MoCl4* dissociation to MoCl3* and Cl* on Mo/Si-terminated t-MoSi2(110)
functional: rev-vdW-DF2
Mo-Cl distance in the transition state (breaking bond): 3.41 Å
magnitude of the transition state's imaginary frequency (rigid slab): 86 cm-1
net Bader charge on the adsorbate in the transition state: -1.38 e
zero-point correction to the forward barrier: -0.02 eV